Simulation summary

- AgGaHg2Te4 (space group Pc, monoclinic): r²SCAN+rVV10 ΔHf -0.22 eV/atom
- GeO6PbTi2 (space group R3, rhombohedral): DFT (r2SCAN) ΔHf -2.51 eV/atom
- CsNa8Br (space group R3m): optB86b-vdW ΔHf -0.28 eV/atom
- Ba9Mn7O20 (space group C2/c, monoclinic): DFT (r2SCAN) ΔHf -2.61 eV/atom
- Ba6INSn2 (space group P21/c, monoclinic): HSEsol ΔHf -0.88 eV/atom
- In2O7Si2 (space group P21/c, monoclinic): r²SCANh ΔHf -2.48 eV/atom
- Ca4Ga3Zn (space group Pmm2, orthorhombic): DFT (r2SCAN) ΔHf -0.46 eV/atom
- rutile WO2 (space group P42/mnm): DFT (r2SCAN) ΔHf -2.02 eV/atom; vs observed: WO2 (monoclinic, P21/c): formation enthalpy -589.5 kJ/mol (298 K)
- As8Cd4Ge3Si (space group P-4, tetragonal): r²SCAN+rVV10 ΔHf -0.15 eV/atom
- YSnGe (space group Cmcm): rev-vdW-DF2 ΔHf -0.69 eV/atom
- LaSiZn (space group P-6m2, hexagonal): DFT (r2SCAN) ΔHf -0.72 eV/atom
- Ag2O9Pd3 (space group Cmmm, orthorhombic): DFT (r2SCAN) ΔHf -0.23 eV/atom
- CuLiSeSn2Te2 (space group P63mc, hexagonal): hybrid DFT (HSE06) ΔHf -0.48 eV/atom
- Hg2RaThTl2 (space group P-6m2, hexagonal): DFT (PBEsol) ΔHf -0.32 eV/atom
- Bi2SiTeO8 (space group P-1): r²SCAN+rVV10 ΔHf -1.69 eV/atom
- Ge2N8Ti5 (space group Cmmm, orthorhombic): DFT (r2SCAN) ΔHf -1.15 eV/atom
- BaGe2Te3Se2 (space group Fd-3m): r²SCAN+rVV10 ΔHf -0.66 eV/atom
- Sr5Ca4MgTe10 (space group P-1): DFT (r2SCAN) ΔHf -1.87 eV/atom
- AuNa (space group Fm-3m, cubic): DFT (r2SCAN) ΔHf -0.14 eV/atom
- Cd2GeP4Sn (space group I-4, tetragonal): DFT (r2SCAN) ΔHf -0.17 eV/atom
- Ge3O4(AsO4) (space group P-4): DFT (r2SCAN) ΔHf -1.45 eV/atom
- NaCl-type OSc: DFT (r2SCAN) ΔHf -3.12 eV/atom
- Bi7Mo6O30Sc (space group R-3, rhombohedral): r²SCAN+U ΔHf -1.84 eV/atom
- Al3B3H3O12Y (space group Cc, monoclinic): r²SCAN+rVV10 ΔHf -2.74 eV/atom